Calculated properties

HSE06 hybrid DFT gives InAl5As6 (C222, no. 21) an E_form of -0.58 eV/atom.
SCAN+rVV10 predicts that BaGa2Sb (P4mm, no. 99) has an E_form of -0.48 eV/atom.
BEEF-vdW gives Ba2Au3Ga (Pmm2, no. 25) an E_form of -0.73 eV/atom.
HSE06 hybrid DFT predicts that Sc5FeTe6 (P-31m, no. 162) has an E_form of -1.18 eV/atom.